Task: estimate the LAK result for ordered Sn$_{0.75}$Si$_{0.25}$STe (P1, no. 1) (remark: doubtful: it includes the strain energy of another functional's geometry).
Answer: E$_{form}$ -0.3 eV atom⁻¹

Task: estimate the optB88-vdW result for a zirconium substitutional on vanadium in orthorhombic V$_{2}$O$_{5}$ (Pmmn, no. 59) (1 in 8).
Answer: total magnetic moment per cell 1 μ_B and largest local magnetic moment (spin contribution) 0.813 μ_B

Task: estimate the r2SCAN meta-GGA result for a neutral S-on-Te antisite (site 1 of 6) in Cd5Zn2STe6 (P1) (28-atom cell, from the pure elements).
Answer: defect formation energy -0.5 eV

Q: What does DFT-LDA give for P substituting for O (site 2 of 3) in MgO (Ibam) (1 in 24)?
A: The total magnetic moment per cell is 1 μ_B and the largest local magnetic moment (spin contribution) is 0.717 μ_B.

Q: What does WC give for the neutral hydrogen interstitial in Sc$_{4}$Pt$_{3}$Ag (R-3m, no. 166) (32-atom cell, from the pure elements) (remark: doubtful: it includes the strain energy of another functional's geometry)?
A: The defect formation energy is -0.3 eV.

Task: estimate the rev-vdW-DF2 result for a (100)-oriented film of CaRuSn (about 9 Å thick (on the ordered crystal's own axes), with Cd for the outermost Ca) (remark: doubtful: a label or description may not fit the structure that was computed).
Answer: work function 4.4 eV

Q: What does DFT (PBEsol) give for a sodium substitutional on germanium in chalcopyrite CdGeAs$_{2}$ (I-42d, no. 122) (1 in 8)?
A: The substitution energy is 2.0 eV.

Q: What does DFT (PBEsol) give for a neutral B vacancy (4-fold site) in VB3 (R-3m) (32-atom cell)?
A: The DOS within ~0.4 eV of E$_{F}$ is 0.312 states/eV per atom.

Task: estimate the SOGGA result for a ruthenium substitutional on rhodium in ScHfIrRh (F-43m, no. 216) (1 in 8).
Answer: DOS within ~0.4 eV of E$_{F}$ 0.614 states/eV per atom

Task: estimate the HISS+SOC result for the (001) surface of YMoN3 (C2/c) (8.6 Å film).
Answer: CBM depth below vacuum 3.9 eV

Q: What does WC give for Ti$_{3}$VC$_{2}$P$_{2}$ (P3m1, no. 156) (remark: doubtful: it includes the strain energy of another functional's geometry)?
A: The E$_{form}$ is -1.1 eV atom⁻¹.

Task: estimate the DFT (PBEsol) result for Sc$_{2}$SSe$_{2}$ (Immm, no. 71).
Answer: K$_{0}$ 55 GPa

Q: What does PBEsol+DMFT give for YFeF$_{6}$ (C2/m, no. 12)?
A: The highest long-lived on-site d-electron moment in the paramagnetic (PM) phase is 4.804 μ_B and the largest instantaneous d-electron local moment is 4.822 μ_B.

Q: What does GW (G0W0 from r2SCAN) give for a titanium substitutional on chromium in MgCr$_{3}$VS$_{8}$ (R3m, no. 160) (1 in 6)?
A: The calculated widest DOS gap near the Fermi level E$_{F}$ is 1.141 eV and the calculated HOMO-LUMO energy gap ΔE$_{HL}$ is 1.141 eV.

Task: estimate the r2SCAN meta-GGA result for a cadmium substitutional on silicon in Hf$_{2}$Si (I4/mcm, no. 140) (25% Cd).
Answer: DOS within ~0.4 eV of E$_{F}$ 0.628 states/eV per atom

Q: What does r2SCAN meta-GGA give for Rb6Te5Se (P31m) (remark: doubtful: the cell and its end members may not have kept one structure)?
A: The ΔH$_{mix}$ relative to RbSe (P-62m) and RbTe (P-62m) is 2.178 meV atom⁻¹.

Q: What does PBE0+SOC give for Cs$_{4}$BeAsP (R3m, no. 160)?
A: The K$_{0}$ is 14 GPa.

Q: What does r2SCAN meta-GGA give for a phosphorus substitutional on tellurium (site 3 of 4) in Cd$_{5}$ZnS$_{2}$Te$_{4}$ (P1, no. 1) (1 in 8)?
A: The substitution energy is 1.5 eV.

Q: What does r2SCAN meta-GGA give for a (100)-oriented surface of CeSiO$_{4}$ (I4$_{1}$/amd, no. 141) (10.5 Å film)?
A: The avg. NN distance r$_{NN}$ is 1.733 Å, the distance between the top and bottom atomic planes of the slab is 9.315 Å and the smallest interatomic separation is 1.622 Å.

Task: estimate the r2SCAN+D3(BJ) result for ordered Zr$_{0.5}$Ti$_{0.5}$SeTe (Pm, no. 6).
Answer: unit cell dimension a 9.208 Å, lattice constant b 3.748 Å, lattice constant c 9.217 Å, density 5.765 g cm⁻³, avg. NN distance r$_{NN}$ 2.659 Å and conventional unit cell angle β 90.59 °

Q: What does r2SCAN meta-GGA give for Se substituting for As (site 2 of 4) in Ga3Al4As7 (Imm2) (1 in 14)?
A: The unit cell dimension a is 4.061 Å, the lattice constant b is 28.03 Å, the lattice constant c is 5.662 Å, the average bond length at the dopant site (4 nearest neighbors) is 2.546 Å and the relative change in volume per atom is 0.809 %.

Task: estimate the r2SCAN meta-GGA result for a (110)-oriented surface of RhCo$_{2}$Ni$_{2}$Al$_{5}$ (P4/mmm, no. 123) (6.1 Å film).
Answer: avg. NN distance r$_{NN}$ 2.444 Å, distance between the top and bottom atomic planes of the slab 4.237 Å and smallest interatomic separation 2.372 Å

Q: What does HISS+SOC give for a freestanding sheet of ordered HfS$_{1.5}$Te$_{0.5}$ (C2/m, no. 12) (3 layers)?
A: The calculated minimum direct band gap is 0.837 eV.

Task: estimate the r2SCAN meta-GGA result for a (11-20)-oriented surface of ScHfN$_{2}$ (R-3m, no. 166) (4.8 Å film).
Answer: DOS within ~0.2 eV of E$_{F}$ 0.542 states/eV per atom